r2SCAN run on cubic SiC (space group F-43m, #216), Shockley partial of 90° character, Burgers vector 1/6⟨112⟩, line along ⟨110⟩, glide plane (111), core structure: glide set, with the double-period reconstruction, dipole array with cores 15 Å apart (remark: not checked against measurements) finished: θ_min at the C core = 92 deg, largest bond angle in the C core = 136 deg, minimum relative change in atomic Voronoi volume at the C core, relative to bulk = -8.1 %, maximum change in atomic Voronoi volume relative to bulk at the C core = 7.3 %